Simulation summary

α-cristobalite SiO2(101) with 4.9 Si-H per nm², etch step (*O)3SiH + HF(g) + HF(g) → (*O)3SiF + HF(g) + H2(g) (HF replacing H, with a second HF as the proton's relay), supercell cross-section 1.63 nm²; r²SCAN+rVV10; top of the slab's occupied states relative to vacuum at the end of the step, with any evolved gas removed: -8.30 eV; E_LUMO of the reacted slab (E_vac = 0, any gas product removed): -0.94 eV; change in outward dipole moment per cell after the reaction step and removal of any gaseous product, relative to the surface before the step: -0.15 e Å